DFT-HSE06 run on defect complex V_O + 2 H near the heterointerface of an amorphous SiO2 film on amorphous InGaZnO4, in the amorphous InGaZnO4, 3.3 Å away from interface 1 (remark: one site in one model; includes a wider rearrangement of the stack; a lower structure may be missing; the passivant doesn't stay bonded at the defect; an unsure charge correction; not checked against measurements) finished: passivation energy with respect to molecular H2 for E_F at midgap of amorphous InGaZnO4 (exothermic < 0) = -3.29 eV